Calculated properties

Within ωB97M-V//ωB97X-D3(BJ), gaseous BH2 (name: boron dihydride) is found to have an energy change on structural relaxation of the cation after vertical ionization of -0.86 eV.

gaseous WCl5(NEtMe) (name: pentachloro(ethylmethylamido)tungsten) was studied in ωB97M-V//ωB97X-D3(BJ) (remark: the ion is at best metastable), where its energy change on structural relaxation of the cation after vertical ionization equals -0.92 eV.

gaseous AgS (name: silver monosulfide) was studied in ωB97M-V//ωB97X-D3(BJ), where its energy change on structural relaxation of the cation after vertical ionization equals -0.05 eV and its E(anion//anion) − E(anion//neutral) equals -0.01 eV.

Within ωB97M-V//ωB97X-D3(BJ), gaseous TMDSO (name: 1,1,3,3-tetramethyldisiloxane) is found to have an energy change on structural relaxation of the cation after vertical ionization of -0.66 eV.

gaseous SiHBr (name: bromosilylene) was studied in ωB97M-V//ωB97X-D3(BJ), where its energy change on structural relaxation of the cation after vertical ionization equals -0.32 eV and its E(anion//anion) − E(anion//neutral) equals -0.17 eV.

gaseous CuF(NH2) (name: amidofluorocopper) was studied in ωB97M-V//ωB97X-D3(BJ) (remark: a ground state's spin is unsure), where its energy change on structural relaxation of the cation after vertical ionization equals -0.21 eV.

gaseous HfCp2(NH2)2 (name: diamidobis(cyclopentadienyl)hafnium) was studied in ωB97M-V//ωB97X-D3(BJ), where its energy change on structural relaxation of the cation after vertical ionization equals -0.36 eV.

Within ωB97M-V//ωB97X-D3(BJ), gaseous PdCpF (name: (cyclopentadienyl)fluoropalladium) (remark: a ground state's spin is unsure) is found to have an energy change on structural relaxation of the cation after vertical ionization of -0.43 eV and an E(anion//anion) − E(anion//neutral) of -0.40 eV.

Within ωB97M-V//ωB97X-D3(BJ), gaseous YCl2(SH) (name: dichloro(sulfanyl)yttrium) is found to have an energy change on structural relaxation of the cation after vertical ionization of -0.68 eV and an E(anion//anion) − E(anion//neutral) of -0.12 eV.

Within ωB97M-V//ωB97X-D3(BJ), gaseous TaCl5(PH3) (name: pentachloro(phosphine)tantalum) (remark: DFT may falsely share the charge between the ion's pieces) is found to have an energy of the optimised cation (weakly bound fragments) relative to the cation at the neutral geometry of -1.10 eV.

Within ωB97M-V//ωB97X-D3(BJ), gaseous Cu(O2CH) (name: (formato)copper) is found to have an energy change on structural relaxation of the cation after vertical ionization of -0.40 eV and a ΔE_relax of the anion (neutral geometry → rearranged minimum) of -0.28 eV.

gaseous SiMe2Et (name: ethyldimethylsilicon) was studied in ωB97M-V//ωB97X-D3(BJ), where its energy change on structural relaxation of the cation after vertical ionization equals -1.04 eV and its E(anion//anion) − E(anion//neutral) equals -0.56 eV.

Within ωB97M-V//ωB97X-D3(BJ), gaseous RuI2 (name: ruthenium diiodide) (remark: a ground state's spin is unsure) is found to have an energy change on structural relaxation of the cation after vertical ionization of -0.23 eV.

gaseous Sc(OMe)3 (name: trimethoxoscandium) was studied in ωB97M-V//ωB97X-D3(BJ), where its energy change on structural relaxation of the cation after vertical ionization equals -0.51 eV.

Within ωB97M-V//ωB97X-D3(BJ), gaseous Ge(NMe2)3 (name: tris(dimethylamido)germanium) is found to have an energy change on structural relaxation of the cation after vertical ionization of -0.98 eV and an E(anion//anion) − E(anion//neutral) of -0.91 eV.

gaseous CaF2 (name: calcium difluoride) was studied in ωB97M-V//ωB97X-D3(BJ), where its energy change on structural relaxation of the cation after vertical ionization equals -1.07 eV and its E(anion//anion) − E(anion//neutral) equals -0.17 eV.